Computed values

r²SCAN+rVV10 predicts that the etch step (*CH2)SiF(CH3)2 + H2O(g) → *CH3 + SiF(CH3)2(OH)(g) (H2O breaking the last Si-C back bond) on α-cristobalite SiO₂(101) surface with 4.9 single silanols/nm² (1.63 nm² cell) has an E_HOMO of the reacted slab (E_vac = 0, any gas product removed) of -7.97 eV, an E_LUMO − E_vac of the slab (after the step, any gaseous product desorbed) of -1.39 eV and a change in perpendicular dipole moment per cell from the starting surface to the end of the step (positive towards the vacuum, any evolved gas removed) of -0.18 e Å.
r²SCAN+rVV10 predicts that the etch step (*Ge)2(*GeH)GeH + N2O(g) → (*Ge)2GeH-O-*GeH + N2(g) (N2O inserting O into the Ge-Ge dimer bond) on germanium (100) surface in the 2×1 reconstruction with one hydrogen atom at each end of every dimer (1.28 nm² cell) (remark: its k-points omit Γ, so the gap may be too wide) has a vacuum-aligned HOMO level of the starting slab of -4.92 eV, a LUMO level of the slab before the etch step (E_vac = 0) of -3.54 eV and an E_HOMO of the reacted slab (E_vac = 0, any gas product removed) of -5.03 eV.
r²SCAN+rVV10 gives the etch step (*N)2(*NH)SiCl + HF(g) → (*N)2SiClF + *NH2 (HF breaking the Si-N back bond (to *NH)) on β-Si3N4(0001) with 6.0 Cl and 6.0 NH per nm² (1.50 nm² cell) (remark: one edge is a state of the slab's back) a vacuum-aligned HOMO level of the starting slab of -6.42 eV and a LUMO level of the slab before the etch step (E_vac = 0) of -1.85 eV.
r²SCAN+rVV10 predicts that the etch step (*Si)(*SiH)2SiH + Cl2(g) → (*SiH)2SiHCl + *SiCl (Cl2 breaking the Si-Si back bond) on Si(110), with one H on each top Si atom (1.25 nm² cell) (remark: its k-points omit Γ, so the gap may be too wide) has a vacuum-aligned HOMO level of the starting slab of -5.31 eV, a LUMO level of the slab before the etch step (E_vac = 0) of -3.23 eV, an E_HOMO of the reacted slab (E_vac = 0, any gas product removed) of -5.65 eV and an E_LUMO − E_vac of the slab (after the step, any gaseous product desorbed) of -3.55 eV.